compound, space group, theory, result
TeCl, C2/m, r2SCAN+rVV10, hole effective mass at 5° from the normal to the ab plane 0.80 mₑ; mh* (∥ b) 3.0 mₑ; effective mass of holes at 5° to the a-axis 4.2 mₑ
Cr2Ti3Sb(PO4)6, P1, r2SCAN+U, stiffness coefficient c24 -0.1 GPa; stiffness coefficient c25 2.8 GPa; stiffness coefficient c26 -18.0 GPa; stiffness coefficient c34 -12.8 GPa; stiffness coefficient c35 -11.2 GPa; stiffness coefficient c36 -0.5 GPa
C2HK5N4, P4/ncc, r2SCAN+rVV10, nearest-neighbour bond length d(C–N) 1.24 angstrom; nearest-neighbour bond length d(K–H) 2.71 angstrom; nearest-neighbour bond length d(K–N) 2.78 angstrom
lanthanum aluminum sulfide LaAlS3, Pna21, r2SCAN meta-GGA, ΔE(VB1–VB2) 0.00 eV
copper gold chloride CuAuCl4, C2/c, r2SCAN+rVV10 shifted to the HSE06 gap, n(589 nm) at 29° from c 1.12; refractive index at 589 nm in a direction 28° from the a axis 1.77; refractive index for 589 nm light polarised parallel to the b-axis 0.70
strontium scandium molybdenum oxide Sr2ScMoO6, P21/c, r2SCAN+U, VBM offset between the two spin channels 1.73 eV; E_CBM(opposite spin) − E_CBM 0.53 eV
Ba3Pt2Sn3, Cmcm, r2SCAN meta-GGA, electron occupation of the 5p subshell per tin atom 3.3; band center ε_5p − EF of occupied Sn states -2.22 eV
lanthanum nickel germanide La3Ni3Ge, C2/m, r2SCAN meta-GGA, lanthanum 5d density of states at the Fermi energy per eV per lanthanum atom 0.98; lanthanum 4f density of states at the Fermi energy per eV per lanthanum atom 0.10; nickel 3d density of states at the Fermi energy per eV per nickel atom 0.50; germanium 4s density of states at the Fermi energy per eV per germanium atom 0.041; germanium 4p density of states at the Fermi energy per eV per germanium atom 0.66
Ba-Mg-Zn compound BaMgZn, C2/m, r2SCAN meta-GGA, wavelength of the reflectance dip 560 nm; dip reflectance 49 %
cesium hexafluorostannate(IV) (Cs2SnF6), P-3m1, r2SCAN meta-GGA, ΔE(VB1–VB2) 0.00 eV
LaTeI, Pmmn, r2SCAN+rVV10, hole density-of-states effective mass 2.0 mₑ; valence band effective density of states Nv at 300 K 7.2e+19 cm⁻³; ΔE(VB1–VB2) 0.01 eV
C9H21Bi, Pc, r2SCAN+rVV10, pressure derivative of the band gap -85.4 meV/GPa; calculated change in band gap per unit volumetric strain 0.79 eV; calculated derivative of the smallest direct gap with respect to ln V 0.84 eV; K 9.2 GPa